Calculations on orthorhombic barium rhodium germanide BaRh2Ge2 [Fddd] with r2SCAN meta-GGA yield an Im ε_inter at ħω = 3 eV of 8.8 and an Im ε_inter at ħω = 5 eV of 6.4.